| formula | symmetry | functional | result |
|---|---|---|---|
| EuGd(PO₄)₂ | I4̄m2 | r²SCAN | net magnetic moment μ 1.08 μ_B/atom |
| Li₃Gd(BO₃)₂ | P2₁/c | HSE06 | computed energy band gap 6.82 eV |